Computed values

| Formula | Space group | Case | Functional | Remark | Result |
|---|---|---|---|---|---|
| tetragonal YRh2Zn4(100) surface | P42/mnm | 7.4 Å thin film | r2SCAN+SOC | doubtful: it includes the strain energy of another functional's geometry | γ_surf 1.60 J/m² |
| rhombohedral AuSn2Bi(11-20) surface | R3m | 4.3 Å thin film | PBEsol | - | γ_surf 0.49 J/m² |
| tetragonal Cs2SbOF5(100) surface | I4mm | 9.5 Å thin film | HISS | - | CBM depth below vacuum 1.91 eV |
| Co2NiPtB4 | Cm | - | PBEsol | - | electronic density of states near the Fermi level (within about 0.4 eV) 0.436 states/eV per atom; isotropic shear modulus μ (Hill approximation) 109.0 GPa; Hill-averaged Young's modulus 292.1 GPa; ω_max(Γ) of the simulation cell 790.1 1/cm; Poisson's ratio (Voigt–Reuss–Hill average) 0.339; polycrystalline longitudinal elastic wave velocity v_l 6.629 km s⁻¹ |
| NiAg8In5 | Pm | - | HSE06 | - | electronic density of states near the Fermi level (within about 0.4 eV) 0.275 states/eV per atom |
| NaAgGa2S4 | I-4 | neutral Ga vacancy (site 1 of 2), 32-atom cell | LDA | - | cell spin magnetic moment 2.994 μ_B; largest atomic spin magnetic moment 0.265 μ_B |
| TaWGe | P-62m | (10-10) surface, 6.1 Å film | r2SCAN | - | WF 4.68 eV |
| cubic Co6AgIrAl8 | Pm-3m | - | r2SCAN | - | electronic density of states near the Fermi level (within about 0.4 eV) 0.362 states/eV per atom; spin polarisation of the electronic states near the Fermi level 33.45 % |
| CsScS2 | R3m | (11-20) surface, 9.6 Å film | HISS | - | CBM depth below vacuum 1.29 eV |
| CsRb4I5 | R-3m | (11-20) surface, 7.8 Å film | HSE06 | - | computed minimum direct band gap 4.126 eV |
| tetragonal Hf7TiC8 | P4/mmm | neutral Vac_Hf defect (site 4 of 4), pure-element reservoirs, 32-atom supercell | HSE06 | doubtful: it includes the strain energy of another functional's geometry | E_f 10.47 eV |
| monoclinic PbSn4Se5 | C2/m | neutral Vac_Se defect (next to 1 Pb and 5 Sn), pure-element reservoirs, 30-atom supercell | r2SCAN+SOC | doubtful: it includes the strain energy of another functional's geometry | E_f 2.14 eV |
| monoclinic Cu2ZnIn2Se5 | Cm | - | PBEsol | - | cell volume per atom 23.7 Å³/atom |
| orthorhombic Ir2Ni5Ga | Fmmm | Al_Ga defect, 1 out of 4 | PET-MAD-S 1.6 (machine-learned potential) | - | substitutional energy -0.56 eV |
| rhombohedral Sc2GeSe4 | R3m | - | TM | - | computed E_gap (HOMO-LUMO) 0.043 eV |
| orthorhombic ruthenium monoboride | Immm | Fe_Ru defect, 6.25% Fe doping | r2SCAN | - | electronic density of states near the Fermi level (within about 0.4 eV) 0.327 states/eV per atom |
| tetragonal NbAl2W12 | I4/m | - | HSE06 | - | electronic density of states near the Fermi level (within about 0.4 eV) 0.356 states/eV per atom; energy of mixing ΔE_mix (reference states: AlW4 and NbW4, both in space group I4/m) 16.00 meV atom⁻¹ |
| HfGeS | P4/nmm | (100) surface, 5.4 Å film | r2SCAN | - | electronic density of states near the Fermi level (within about 0.2 eV) 0.603 states/eV per atom |
| Pb4GeSe5 | I4 | (110) surface, 13.4 Å film | SOGGA | doubtful: it includes the strain energy of another functional's geometry | γ_surf 0.35 J/m² |
| TiWMoAl | F-43m | - | EAM (force field) | - | cell volume per atom 17.0 Å³/atom |
| Mg4CdBeS3Te3 | Cm | - | HSE06 | - | median optical transition energy 6.473 eV |
| tetragonal TiMoCu | P4/nmm | - | HSE12 | - | electronic density of states near the Fermi level (within about 0.4 eV) 0.357 states/eV per atom |
| CsAu3S2 | P-3m1 | Cl substituting for S, 1 in 12 | r2SCAN+D3(BJ)-ATM | - | cell spin magnetic moment 1 μ_B; largest atomic spin magnetic moment 0.165 μ_B |
| monoclinic In5N2As2Sb(010) surface | Cm | 8.0 Å thin film | HSE06 | - | E_vac − E_VBM 5.21 eV |